Simulation summary

amorphous In-Zn oxide (In:Zn = 1:3), O vacancy holding one H (charge 0; with one electron trapped on metals) by r²SCAN (remark: not checked against measurements; a learned potential made the glass; such forms are almost never the stable ones; most sites may ionize in a larger cell; some sites aren't minima in HSE06) => standard deviation of the whole ESR pattern from In, Ga and H hyperfine splittings (mean over 4 sites) 166.4 mT, standard deviation of the whole ESR pattern from In, Ga and H hyperfine splittings (lowest of 4 sites) 16.9 mT, standard deviation of the whole ESR pattern from In, Ga and H hyperfine splittings (highest of 4 sites) 450.2 mT, scatter (1σ) of the standard deviation of the whole ESR pattern from In, Ga and H hyperfine splittings (over 4 sites) 193.2 mT
near-interface V_C for SiO2 on polar-face 4H-SiC (model 3), SiO2 on C-face 4H-SiC(000-1), interface 2, 3.2 Å deep in the 4H-SiC, site with 4 Si neighbours by HSE06 (remark: one site in one model; this method missed its lab check) => isotropic Si-29 hyperfine coupling of the atom with the most spin (charge state +1) -119.3 MHz